the aqueous cleavage of the Si-O bond of Si(OSiH3)F2-OSiH3 (a cluster model of SiO2) by acid hydrolysis with H3O⁺, 4 further explicit waters, etchant at 1 mol/L, associative path by r²SCAN-D4/SMD//B3LYP-D4 (remark: this method missed its lab check; probably too high, as the hydronium must stay beside the bond) => activation free energy at 25 °C (largest rise from the reactants or any earlier minimum) 62.3 kJ/mol, log₁₀(k_TST/s⁻¹) per bond (25 °C, [etchant] = 1 M) 1.9
YCl2(H2O)–OY(OH)2(H2O) + H2O (aqueous Y–O cleavage, Y2O3 cluster model), 3 further explicit waters, in pure water, hydrolysis by ωB97M-V/C-PCM//B3LYP-D4 (remark: this method missed its lab check; the metal has fewer neighbors than in many solids, so may react far more easily than its film; the metal may hold too few waters; ωB97M-V's barriers on metals are below measured ones; forms with a further bridge, which can be much lower, were left out) => activation free energy at 25 °C (largest rise from the reactants or any earlier minimum) 73.4 kJ/mol, base-10 logarithm of the per-bond Eyring rate (s⁻¹) in neat water at 25 °C -0.1
OH⁻-mediated Si–Ge bond scission in the SiGe model cluster Si(GeH3)(OH)2-GeH3 in water, 2 further explicit waters, etchant at 1 mol/L, associative path by LC-ωPBE-D3(BJ)/SMD//B3LYP-D4 (remark: this method missed its lab check; ωB97M-V's barriers for Ge and SiGe are far above those from measured etch rates) => activation free energy at 25 °C (largest rise from the reactants or any earlier minimum) 53.5 kJ/mol, log₁₀(k_TST/s⁻¹) per bond (25 °C, [etchant] = 1 M) 3.4
Si–O bond-breaking reaction between H3PO4 and Si(OH)F2-OH with participation of H3O⁺ under aqueous conditions, 3 further explicit waters, etchant at 1 mol/L, its parts already together, associative path by r²SCAN-D4/SMD//B3LYP-D4 (remark: this method missed its lab check) => activation free energy at 25 °C (largest rise from the reactants or any earlier minimum) 44.2 kJ/mol, base-10 logarithm of the per-bond Eyring rate in s⁻¹ at 25 °C and a pre-associated etchant concentration of 1 mol L⁻¹ 5.0
aqueous cleavage of the Si-Ge bond of Si(OH)2-Ge on an edge of a ten-atom cage cut from silicon and capped with H, as on a (100) face, with Si elsewhere (a cluster model of SiGe) by F⁻, 3 further explicit waters, etchant at 1 mol/L, associative path by ωB97M-V/SMD//B3LYP-D4 (remark: this method missed its lab check; ωB97M-V's barriers for Ge and SiGe are far above those from measured etch rates) => activation free energy at 25 °C (largest rise from the reactants or any earlier minimum) 34.1 kJ/mol, log₁₀(k_TST/s⁻¹) per bond (25 °C, [etchant] = 1 M) 6.8, log_10 of the per-bond second-order Eyring rate constant (M⁻¹ s⁻¹) at 25 °C in the dilute limit 6.8
aqueous etch step in which H2O cleaves the Ge-Ge bond of GeH2(OH)-GeH3 (cluster model of Ge) with assistance from H3PO4, 3 further explicit waters, etchant at 1 mol/L, direct path with no adduct by LC-ωPBE-D3(BJ)/SMD//B3LYP-D4 (remark: this method missed its lab check; ωB97M-V's barriers for Ge and SiGe are far above those from measured etch rates) => activation free energy at 25 °C (largest rise from the reactants or any earlier minimum) 166.9 kJ/mol, log₁₀(k_TST/s⁻¹) per bond (25 °C, [etchant] = 1 M) -16.5
the aqueous oxidation of the Si-P bond of SiH2(OH)-PH2 (a cluster model of phosphorus-doped silicon) by H2SO5, 3 further explicit waters, etchant at 1 mol/L, its parts already together, an alternative to the lowest path found, multistep oxidation by LC-ωPBE-D3(BJ)/SMD//B3LYP-D4 (remark: this method missed its lab check) => activation free energy at 25 °C (largest rise from the reactants or any earlier minimum) 103.4 kJ/mol
oxidation of the Ge–Si bond in Ge(SiH3)(OH)2-SiH3 (a cluster model of SiGe) by aqueous H2O2 in the presence of HCl, 3 further explicit waters, etchant at 1 mol/L, its parts already together, a second alternative to the lowest path found, multistep oxidation by PBE0-D3(BJ)/SMD//B3LYP-D4 (remark: this method missed its lab check; ωB97M-V's barriers for Ge and SiGe are far above those from measured etch rates) => activation free energy at 25 °C (largest rise from the reactants or any earlier minimum) 92.8 kJ/mol
OH⁻-mediated Si–O bond scission in the SiO2 model cluster Si(OSiH3)F2-OSiH3 in water, no further explicit waters, etchant at 1 mol/L, associative path by DLPNO-CCSD(T)/CBS//B3LYP-D4 plus ωB97M-V/SMD solvation (remark: this method missed its lab check; with so few waters the barrier may be far off) => activation free energy at 25 °C (largest rise from the reactants or any earlier minimum) 69.9 kJ/mol, log₁₀(k_TST/s⁻¹) per bond (25 °C, [etchant] = 1 M) 0.6
aqueous In-O scission with H2O2 as the etching species (no O-O cleavage, InCl2(H2O)-OIn(OH)2(H2O) cluster for In2O3), 3 further explicit waters, etchant at 1 mol/L, an alternative to the lowest path found, a path on which the metal first binds the new group by LC-ωPBE-D3(BJ)/SMD//B3LYP-D4 (remark: this method missed its lab check; the metal has fewer neighbors than in many solids, so may react far more easily than its film; the metal may hold too few waters; ωB97M-V's barriers on metals are below measured ones; forms with a further bridge, which can be much lower, were left out) => activation free energy at 25 °C (largest rise from the reactants or any earlier minimum) 37.2 kJ/mol
OH⁻-mediated Zr–O bond scission in the ZrO2 model cluster Zr(OH)3-OZr(OH)3 in water, 1 further explicit water, etchant at 1 mol/L, hydrolysis by ωB97M-V/C-PCM//B3LYP-D4 (remark: this method missed its lab check; the metal has fewer neighbors than in many solids, so may react far more easily than its film; the metal may hold too few waters; with so few waters the barrier may be far off; ωB97M-V's barriers on metals are below measured ones; forms with a further bridge, which can be much lower, were left out) => activation free energy at 25 °C (largest rise from the reactants or any earlier minimum) 72.4 kJ/mol, log₁₀(k_TST/s⁻¹) per bond (25 °C, [etchant] = 1 M) 0.1
aqueous HF attack on the Sn-O bond joining Sn(OH)3 and OIn(OH)2(H2O) in a cluster model of an In/Ga/Zn/Sn oxide like IGZO or ITO, 3 further explicit waters, etchant at 1 mol/L, a path on which the metal first binds the new group by ωB97M-V/C-PCM//B3LYP-D4 (remark: this method missed its lab check; the metal has fewer neighbors than in many solids, so may react far more easily than its film; the metal may hold too few waters; ωB97M-V's barriers on metals are below measured ones; forms with a further bridge, which can be much lower, were left out) => activation free energy at 25 °C (largest rise from the reactants or any earlier minimum) 44.7 kJ/mol, log₁₀(k_TST/s⁻¹) per bond (25 °C, [etchant] = 1 M) 5.0
aqueous cleavage of the Ge-Si bond of GeH2-Si on an edge of a ten-atom cage cut from silicon and capped with H, as on a (100) face, with Si elsewhere (a cluster model of SiGe) by OH⁻, 3 further explicit waters, etchant at 1 mol/L, direct path with no adduct by ωB97M-V/C-PCM//B3LYP-D4 (remark: this method missed its lab check; ωB97M-V's barriers for Ge and SiGe are far above those from measured etch rates) => activation free energy at 25 °C (largest rise from the reactants or any earlier minimum) 111.0 kJ/mol, log₁₀(k_TST/s⁻¹) per bond (25 °C, [etchant] = 1 M) -6.7
acid hydrolysis of the Ge–Si bond in the SiGe cluster model GeH2(OH)-SiH3 by aqueous H3O⁺, 3 further explicit waters, etchant at 1 mol/L, direct path with no adduct by r²SCAN-D4/SMD//B3LYP-D4 (remark: this method missed its lab check; probably too high, as the hydronium must stay beside the bond; ωB97M-V's barriers for Ge and SiGe are far above those from measured etch rates) => activation free energy at 25 °C (largest rise from the reactants or any earlier minimum) 181.0 kJ/mol, log₁₀(k_TST/s⁻¹) per bond (25 °C, [etchant] = 1 M) -18.9
scission of the Ge–O linkage in Ge(GeH3)(OH)2–OGeH3 (cluster representing the native oxide on Ge) by HF in water, 3 further explicit waters, etchant at 1 mol/L, associative path by PBE0-D3(BJ)/SMD//B3LYP-D4 (remark: this method missed its lab check) => activation free energy at 25 °C (largest rise from the reactants or any earlier minimum) 60.2 kJ/mol, log₁₀(k_TST/s⁻¹) per bond (25 °C, [etchant] = 1 M) 2.2
germanium–germanium bond cleavage of GeH2(OH)–GeH3 by HF with H3O⁺ in water, modelling germanium, 3 further explicit waters, etchant at 1 mol/L, its parts already together, direct path with no adduct by ωB97M-V/SMD//B3LYP-D4 (remark: this method missed its lab check; ωB97M-V's barriers for Ge and SiGe are far above those from measured etch rates) => activation free energy at 25 °C (largest rise from the reactants or any earlier minimum) 153.9 kJ/mol, base-10 logarithm of the per-bond Eyring rate in s⁻¹ at 25 °C and a pre-associated etchant concentration of 1 mol L⁻¹ -14.2
aqueous cleavage of the Si-Si bond of SiF3-SiH2PH2 (a cluster model of phosphorus-doped silicon) by HF, 3 further explicit waters, etchant at 1 mol/L, associative path by ωB97M-V/C-PCM//B3LYP-D4 (remark: this method missed its lab check) => activation free energy at 25 °C (largest rise from the reactants or any earlier minimum) 124.9 kJ/mol, log₁₀(k_TST/s⁻¹) per bond (25 °C, [etchant] = 1 M) -9.1
reaction GeH2(GeH3)-GeH3 + OH⁻ (Ge-Ge cleavage, aqueous, Ge cluster model), 2 further explicit waters, etchant at 1 mol/L, direct path with no adduct by ωB97M-V/C-PCM//B3LYP-D4 (remark: this method missed its lab check; ωB97M-V's barriers for Ge and SiGe are far above those from measured etch rates) => activation free energy at 25 °C (largest rise from the reactants or any earlier minimum) 81.0 kJ/mol, log₁₀(k_TST/s⁻¹) per bond (25 °C, [etchant] = 1 M) -1.4
splitting of the Ti–N bond of Ti(OH)3-NHTi(OH)3 (a molecular model of the oxidised surface of titanium nitride) on reaction with HBr in water, 3 further explicit waters, etchant at 1 mol/L, its parts already together, a path on which the metal first binds the new group by ωB97M-V/C-PCM//B3LYP-D4 (remark: this method missed its lab check; rough, as its top isn't a saddle; the metal has fewer neighbors than in many solids, so may react far more easily than its film; the metal may hold too few waters; ωB97M-V's barriers on metals are below measured ones; forms with a further bridge, which can be much lower, were left out) => activation free energy at 25 °C (largest rise from the reactants or any earlier minimum) 30.4 kJ/mol, base-10 logarithm of the per-bond Eyring rate in s⁻¹ at 25 °C and a pre-associated etchant concentration of 1 mol L⁻¹ 7.5
wet-etch step in which H3PO4 in water breaks the Si-O bond of the SiO2 cluster model SiF3-OSi(OH)3, 6 further explicit waters, etchant at 1 mol/L, associative path by ωB97M-V/C-PCM//B3LYP-D4 (remark: this method missed its lab check; a lower path may exist) => activation free energy at 25 °C (largest rise from the reactants or any earlier minimum) 53.9 kJ/mol, log₁₀(k_TST/s⁻¹) per bond (25 °C, [etchant] = 1 M) 3.3
Sc–O bond cleavage by HF in the scandium silicate cluster model Sc(OH)2(H2O)-OSi(OH)3 in aqueous solution, 3 further explicit waters, etchant at 1 mol/L, a path on which the metal first binds the new group by PBE0-D3(BJ)/SMD//B3LYP-D4 (remark: this method missed its lab check; the metal has fewer neighbors than in many solids, so may react far more easily than its film; the metal may hold too few waters; ωB97M-V's barriers on metals are below measured ones; forms with a further bridge, which can be much lower, were left out) => activation free energy at 25 °C (largest rise from the reactants or any earlier minimum) 52.4 kJ/mol, log₁₀(k_TST/s⁻¹) per bond (25 °C, [etchant] = 1 M) 3.6
F⁻-induced scission of the Hf–O bond of Hf(OSiH3)2(OH)-OSiH3 (a model cluster for Hf silicate) in water, 3 further explicit waters, etchant at 1 mol/L, a path on which the metal first binds the new group by LC-ωPBE-D3(BJ)/SMD//B3LYP-D4 (remark: this method missed its lab check; the metal has fewer neighbors than in many solids, so may react far more easily than its film; the metal may hold too few waters; ωB97M-V's barriers on metals are below measured ones; forms with a further bridge, which can be much lower, were left out) => activation free energy at 25 °C (largest rise from the reactants or any earlier minimum) 62.4 kJ/mol, log₁₀(k_TST/s⁻¹) per bond (25 °C, [etchant] = 1 M) 1.9
oxidation of the Si–Ge bond in SiH2(OH)-GeH3 (a cluster model of SiGe) by aqueous H2O2 in the presence of HF, 3 further explicit waters, etchant at 1 mol/L, its parts already together, multistep oxidation by r²SCAN-D4/SMD//B3LYP-D4 (remark: this method missed its lab check; ωB97M-V's barriers for Ge and SiGe are far above those from measured etch rates) => activation free energy at 25 °C (largest rise from the reactants or any earlier minimum) 51.1 kJ/mol, base-10 logarithm of the per-bond Eyring rate in s⁻¹ at 25 °C and a pre-associated etchant concentration of 1 mol L⁻¹ 3.8
aqueous-phase H2O2 oxidation of the Si-Si bond in a SiF3-Si(SiH3)(GeH3)2 cluster representing SiGe, 3 further explicit waters, etchant at 1 mol/L, multistep oxidation by ωB97M-V/SMD//B3LYP-D4 (remark: this method missed its lab check) => activation free energy at 25 °C (largest rise from the reactants or any earlier minimum) 65.1 kJ/mol, log₁₀(k_TST/s⁻¹) per bond (25 °C, [etchant] = 1 M) 1.4, log_10 of the per-bond second-order Eyring rate constant (M⁻¹ s⁻¹) at 25 °C in the dilute limit 1.4